Simulation summary

PBEsol ΔSCF on HSE06 geometries run on o-Hf0.5Zr0.5O2(100)/a-SiO2 heterostructure, O atom (bonded to 2 Si at 1.60 to 1.67 Å with an angle of 119°; 4.6 Å from the defect's centre; 1.8 Å into the amorphous SiO2 from the interface) at an O vacancy with 2 La in place of Hf and Zr beside it (charge 0; 0.8 Å into the orthorhombic Hf0.5Zr0.5O2 from the interface) in a stack (remark: atoms' shifts narrowly missed their lab check; one small model of the interface; the alloy is an ordered stand-in; includes a wider rearrangement of the stack; atoms move off their sites; includes this model's interface dipole) finished: core-level O 1s binding-energy shift (relative to the mean line inside the orthorhombic Hf0.5Zr0.5O2 without the defect) = 1.95 eV, initial-state part of the O 1s shift (relative to the mean line inside the orthorhombic Hf0.5Zr0.5O2 without the defect) = 0.57 eV, final-state (screening) part of the O 1s shift (relative to the mean line inside the orthorhombic Hf0.5Zr0.5O2 without the defect) = 1.38 eV
r2SCAN run on amorphous GaZnO_x (Ga/Zn = 1/2), O atom (bonded to 1 Ga and 2 Zn; to 1 Ga and 3 Zn without the defect; 2.89 Å from the defect) at interstitial H (charge +1; as a hydroxyl; nearest metals Zn at 2.4 Å, Zn at 2.5 Å, Zn at 2.6 Å, Zn at 3.2 Å and Zn at 3.2 Å) (remark: such values missed their lab check; a learned potential made the glass) finished: quadrupole coupling C_Q of ¹⁷O = 5.69 MHz, field-gradient asymmetry η = 0.65
HSE06 ΔSCF on HSE06+D3(BJ) geometries run on amorphous Al2O3/monolayer WSe2 stack, O atom (bonded to 2 H at 1.00 to 1.01 Å and 1 Al at 1.99 Å; 2.3 Å from the defect's centre; 1.0 Å into the amorphous Al2O3 from the interface) at an O dangling bond (backed by one Al) (charge -1; 1.4 Å into the amorphous Al2O3 from the interface) in a stack (remark: atoms' shifts narrowly missed their lab check; one small model of the interface; includes a wider rearrangement of the stack; a bond of the stack has broken) finished: core-level O 1s binding-energy shift (relative to the mean line inside the amorphous Al2O3 without the defect) = 0.52 eV
DD-r2SCAN run on monoclinic HfO2 (P21/c), interstitial Ni, net spin 1 μB at charge -1 and 0 μB at charge -2 (remark: one charge is never the lowest (negative U); a lower electronic state was found; such values missed their lab check) finished: vertical photoionization energy (electron release from charge -2) = 2.77 eV
r2SCAN run on a-In–Ga–Zn–O with cation ratio In:Ga:Zn = 5:1:6, O atom (bonded to 2 In and 3 Zn; 2.79 Å from the defect) at an O vacancy with one H 2.4 Å away (charge -1; as H on metal; the missing O was bonded to 1 In and 2 Zn; the metals nearest to the vacant site are Zn at 1.5 Å, Zn at 1.6 Å, In at 2.4 Å, Zn at 2.8 Å and Zn at 2.9 Å) (remark: such values missed their lab check; a learned potential made the glass; it may ionize in a larger cell; metals trap two of the electrons, and in HSE06 such forms are almost never as stable as charge +1) finished: quadrupole coupling C_Q of ¹⁷O = 3.83 MHz, field-gradient asymmetry η = 0.21
HSE06 on r2SCAN+rVV10 geometries run on polar orthorhombic (Pca21) Hf0.5Zr0.5O2 with Sc on 3.12% of the cation sites and H on 1.56% of the anion sites, stress-free, one quasi-random Zr16Hf15ScO63H cell, uniform polarization reversal with the polar and spacer layers swapping roles (remark: not checked against measurements; may be too low, as this method's own top may lie elsewhere; another path to the same state is lower) finished: switching barrier = 54.8 meV per formula unit
r2SCAN-D4/SMD//B3LYP-D4 run on the aqueous cleavage of the Ga-O bond of Ga(OH)2(H2O)-OZn(OH)(H2O)2 (a cluster model of an oxide of In, Ga, Zn or Sn, such as IGZO or ITO) by H3PO4, 3 further explicit waters, etchant at 1 mol/L, direct path with no adduct (remark: this method missed its lab check; includes the metal's uptake of water; the metal may hold too few waters; forms with a further bridge, which can be much lower, were left out) finished: Gibbs energy of the reactant complex relative to the separated reactants (25 °C) = -65.2 kJ/mol, Gibbs energy of the transition state relative to the separated reactants (Ga-O forms, Ga-O breaks and H transfer, 25 °C) = -30.3 kJ/mol, Gibbs energy of the product complex relative to the separated reactants (25 °C) = -72.1 kJ/mol
HSE06 run on N3≡Si• dangling bond near the Si3N4/Al0.25Ga0.75N polar-face interfaces, 5.1 Å into the amorphous Si3N4 from interface 2, the N face, (000-1), of Al0.25Ga0.75N against Si3N4, total charge 0, reaction: Si• + NH3 → Si-NH2 + H (remark: one path at one site in one model; the bonds that change differ from those named; an end point may not be fully relaxed; not checked against measurements) finished: energy of the transition state relative to the neutral dangling bond alone and NH3 in the gas = 1.10 eV, energy of the final state relative to the neutral dangling bond alone and NH3 in the gas = 0.88 eV
r2SCAN+rVV10 run on Rh(111) (clean), band of the C-H stretch of CH2 bonded to C and two Rh (mixed with the C-H stretch of CH3 bonded to C; the higher in wavenumber of 2 such; one mode per cell) at the reacting site before the step Et* + H* → C2H6 (earlier: C2H6 dissociates at a bond to H), cell covering 1.0 square nanometres (remark: not checked against measurements) finished: infrared intensity (per cell, field normal to the surface) = 4.4 km/mol
r2SCAN ΔSCF run on amorphous InGaO_x (In/Ga = 1/2), In atom (neighbours O at 2.08, 2.10, 2.14, 2.14 and 2.45 Å; nearest metal Ga at 2.99 Å; 2.11 Å from the defect) at an O vacancy (charge +2; the missing O was bonded to 2 In and 1 Ga; nearest metals In at 2.1 Å, Ga at 2.2 Å, In at 2.5 Å, In at 2.9 Å and In at 3.1 Å) (remark: not checked against measurements; a learned potential made the glass; includes a lasting rearrangement of the glass; without the cell's charged background, about 0.2 eV higher per unit of positive charge) finished: core-level In 3d binding-energy shift (relative to its element's mean in the defect-free film) = 0.58 eV
r2SCAN+rVV10 run on F2 adsorbed on a free monolayer of WS2, coverage 0.72 per nm², reacted: split into 2 × F (on S), 1 F-F bond opened (remark: not checked against measurements; other products may be lower) finished: reactive adsorption energy from the gas (negative if exothermic) = -1.78 eV
DD-PBE0 on r2SCAN geometries run on an extra Ir atom in amorphous GeSe, charge -1, Fermi level at mid-gap, mean over cells' lowest sites (remark: not checked against measurements; a learned potential made the glass) finished: solution energy (against a free Ir atom) = -7.47 eV
DD-RSH-CAM run on Zn2SnO4 (P4122), Pd on Sn's site finished: zero phonon line (electron capture at charge +1) = 3.31 eV, relaxation energy (electron capture at charge +1) = 1.23 eV, mean phonon energy (electron capture at charge +1) = 46 meV, lower bound on the Huang Rhys factor (electron capture at charge +1) = 26.9, classical barrier to nonradiative capture (electron capture at charge +1) = 0.88 eV, emission peak if radiative (electron capture at charge +1) = 2.08 eV
PBEsol on r2SCAN geometries run on excess Fe atom in non-crystalline HfO2, charge q = +2, E_F − E_VBM = E_g/2, mean of the per-cell minimum-energy sites (remark: not checked against measurements; a learned potential made the glass; the glass settled further in some cells; this method may prefer other sites) finished: solution energy (against bulk Fe) = 1.11 eV, solution energy (against a free Fe atom) = -4.54 eV
r2SCAN run on hexagonal La2O3 (P-3m1), Bi on La's site, net spin 1 μB at charge -1 and 0 μB at charge -2 (remark: one charge is never the lowest (negative U); the same atoms are lower as another defect; such barriers missed their lab check, and real ones can be far lower) finished: classical capture barrier from the configuration-coordinate curves (electron capture at charge -1) = 0.00 eV, Marcus capture barrier (electron capture at charge -1) = 0.00 eV
TASK on r2SCAN+rVV10 geometries run on MFM capacitor at V = 0 (film: Pca21 ZrO2 (001), both electrodes: TiB2 (0001) with Ti termination), single-domain slab with 8 cation planes, TiB2 in the AlB2 structure strained to fit it, atomically abrupt interfaces, polarization measured from the cubic fluorite structure (remark: the same calculation in r2SCAN+rVV10 missed its lab check; includes any change in the interface's bonding) finished: change in the electron barrier on polarization switching (pointing away from the electrode minus toward it) = 0.46 eV
r2SCAN+rVV10 run on bare SnO2 rutile (110), etch step Br2(g) → Br (on 1 O) + Br (on 1 Sn) (Br2 breaking its Br-Br bond), computational cell spanning 1.29 nm² in the surface plane (remark: may be too low, as electrons may enter the slab's coarsely sampled conduction band; sensitive to the slab's thickness; so low a frequency is only rough) finished: lower bound on the transition state's imaginary frequency = 68 cm-1
transition-state theory on r2SCAN+rVV10 run on InGaZnO4 with an amorphous structure, one Ne atom (remark: not checked against measurements; a learned potential made the glass; uncertain by an order of magnitude or more; a real film may be far more permeable; in some cells a lower path may be missing, or the top is approximate, as no saddle converged) finished: log10 of the permeability in mol/(m s Pa) (dilute gas, 25 °C, median over 5 cells) = -54.9, log10 of the permeability in mol/(m s Pa) (dilute gas, 200 °C, median over 5 cells) = -39.8, log10 of the permeability in mol/(m s Pa) (dilute gas, 400 °C, median over 5 cells) = -32.2
PBE0-D3(BJ)/SMD//B3LYP-D4 run on Ge-O bond breaking by OH⁻(aq) in GeO2 modeled as a Ge(OH)3-OGe(OH)3 cluster, 2 additional explicit H₂O, etchant at 1 mol L⁻¹, associative reaction path (remark: this method missed its lab check; the change with temperature is unreliable) finished: log10 of the Eyring rate per bond in s⁻¹ (80 °C, 1 mol/L of etchant) = 8.2
r2SCAN on HSE06 geometries run on alpha-quartz silica, Ir substitutional on Si (IrSi), charge -1, spin 1, about C2 symmetry, nucleus: Si with 4 O at 1.60 to 1.63 Å, 3.03 Å from the atom with the most spin, mean of 2 alike finished: net spin on the atom (in its Voronoi cell) = 0.003 electrons
r2SCAN run on amorphous GaZnO_x (Ga/Zn = 1/5), O atom (bonded to 1 Ga and 3 Zn; 3.18 Å from the defect) at interstitial H (charge -1; as H on metal; nearest metals Zn at 1.6 Å, Zn at 1.7 Å, Ga at 3.3 Å, Zn at 3.4 Å and Zn at 3.5 Å) (remark: such values missed their lab check; a learned potential made the glass; usually not the lowest form at this charge; includes a lasting rearrangement of the glass) finished: quadrupole coupling C_Q of ¹⁷O = 3.15 MHz, field-gradient asymmetry η = 0.86
HSE06 on r2SCAN+rVV10 geometries run on Os-doped 2H-MoTe2 (P63/mmc) with 4.17% of Mo sites substituted (5.4×10²⁰ cm⁻³), bulk, neutral dopants in a periodic supercell, pristine r2SCAN+rVV10 lattice constants, C2v site symmetry, SOC neglected (remark: not checked against measurements) finished: shift on doping of the lowest level into which the valence band edge splits = -0.064 eV, spectral weight of the lowest level into which the valence band edge splits = 85 %, shift on doping of the second-lowest level into which the valence band edge splits = 0.138 eV, spectral weight of the second-lowest level into which the valence band edge splits = 10 %
HSE06 run on zinc-blende ZnS, Na substitutional on Zn complexed with an Ag substitutional on Zn (NaZn–AgZn), most stable geometry for each charge state (remark: not checked against measurements) finished: lowest principal value of the elastic dipole (positive if it expands the crystal) (charge 0) = 3.8 eV, middle principal value of the elastic dipole (positive if it expands the crystal) (charge 0) = 12.8 eV, highest principal value of the elastic dipole (positive if it expands the crystal) (charge 0) = 14.6 eV
r2SCAN run on a-In–Ga–Zn–O with cation ratio In:Ga:Zn = 4:1:1, O atom (bonded to 2 In, 1 Ga and 1 Zn; 2.48 Å from the defect) at interstitial H (charge -1; as H on metal; nearest metals Ga at 1.6 Å, Zn at 1.8 Å, In at 2.5 Å, Zn at 2.7 Å and Ga at 3.1 Å) (remark: such values missed their lab check; a learned potential made the glass; usually not the lowest form at this charge; includes a lasting rearrangement of the glass) finished: quadrupole coupling C_Q of ¹⁷O = 3.19 MHz, field-gradient asymmetry η = 0.39
PBE0-D3(BJ)//ωB97X-D3(BJ) run on the reactant complex of the gas-phase ligand exchange SiH2I2 + Al(C2H5)3 → SiH2ICH2CH3 + Al(C2H5)2I, singlet (remark: not checked against measurements) finished: enthalpy at 298 K relative to the separated reactants = -33.0 kJ/mol
r2SCAN on r2SCAN+rVV10 geometries run on hydroxylated wurtzite ZnO(0001), with 5.6 bridging OH per nm², C atom (in C2H5Zn; bonded to 2 H, C and Zn) of reacted ZnEt2 (split into C2H5Zn (on O) and C2H5 (on Zn)), coverage 0.92 per nm² (remark: the slab has an unscreened polarization field; other products may be lower) finished: Bader charge of C (ground state) = -0.28 e, Bader charge of C (with the core hole, counting its charge) = -1.12 e, adsorbate's gain of Bader electrons with the core hole (which overstates the charge transfer) = 0.22
HSE06 at r2SCAN's lattice run on zinc-blende ZnSe (F-43m), interstitial H complexed with a Se vacancy (H(i)–V(Se)), charge -1, C2v symmetry, local vibrational mode: the highest of 3, an asymmetric Zn-H-Zn stretch (remark: the cell may be too small; rough, as the stretch pulls hard on its neighbours) finished: harmonic wavenumber (64-site cell, one k-point) = 1417 cm-1
r2SCAN run on amorphous Ga-Zn oxide (Ga:Zn = 2:1), Ga atom (bonded to 4 O; 3.63 Å from the defect) at interstitial H (charge -1; as H on metal; nearest metals Ga at 1.6 Å, Zn at 1.9 Å, Ga at 3.0 Å, Ga at 3.3 Å and Ga at 3.6 Å) (remark: such values missed their lab check; a learned potential made the glass; usually not the lowest form at this charge; includes a lasting rearrangement of the glass) finished: quadrupole coupling C_Q of ⁷¹Ga = 11.7 MHz, field-gradient asymmetry η = 0.68
PBEsol on r2SCAN+rVV10 geometries run on shorted Hf0.5Zr0.5O2 FeCAP (Pca21 phase, (001) orientation) with RuAl(110) on both sides, 8 cation planes thick, ordered alloy, CsCl-type RuAl strained to fit the film, abrupt single-domain model, polarization counted from cubic fluorite, with 1 O added for each outermost cation at its top interface, polarized toward the top interface (remark: not checked against measurements; includes any change in the interface's reconstruction) finished: energy change from the stoichiometric interface (relative to O2 at 0 K, uncorrected) = -3.58 eV per O added
rev-vdW-DF2 on r2SCAN+rVV10 geometries run on As2Se3 with an amorphous structure, reaction As-Se + NH3 → As-NH2 + H-Se of one molecule with one As-Se bond, one 2.43 Å bond screened for low saddle-point and product energies, nearest neighbours 3 Se for the attacked As and 2 As for the leaving Se, whose bond angle is 91° (remark: the same calculation in r2SCAN+rVV10 missed its lab check on reaction energies; a learned potential made the glass) finished: reaction energy (from the free gas and the empty glass, negative if favourable) = 0.47 eV
r2SCAN ΔSCF on r2SCAN+rVV10 geometries run on hydroxylated anatase TiO2(001), with 4.7 terminal OH per nm², surface O atom (bonded to Ti, and to Ti of the adsorbate; 0.1 Å above the adsorbate-free surface's top heavy atom; one of 2 alike) beside the adsorbed product of the step O-H* + O-Ti(C5H5)(NMe2)2* → (O)2Ti(C5H5)(NMe2)* + HNMe2 (earlier: TiCp(NMe2)3 binds at O-H and loses NMe2 as HNMe2), coverage 0.78 per nm² (remark: its lab check passed, but had no case like this; the real surface's full reconstruction is left out; the product may have lower forms) finished: core-level O 1s binding energy (from the vacuum level of the adsorbate-free surface, calibrated to one measured line) = 535.49 eV, core-level O 1s binding-energy shift (relative to the substrate's own line) = -0.16 eV, initial-state part of the O 1s shift (relative to the substrate's own line) = -0.37 eV, final-state (screening) part of the O 1s shift (relative to the substrate's own line) = 0.21 eV
HSE06 run on wurtzite beryllium oxide, interstitial Cr (Cr(i)) diffusion, path: the lowest for long-range travel, charge 0 (remark: the supercell may bias an open shell's anisotropy; not checked against measurements) finished: lowest principal value of the saddle's elastic dipole less the ground state's orientation average (positive if it expands the crystal) = -14.1 eV, middle principal value of the saddle's elastic dipole less the ground state's orientation average (positive if it expands the crystal) = -0.4 eV, highest principal value of the saddle's elastic dipole less the ground state's orientation average (positive if it expands the crystal) = 21.4 eV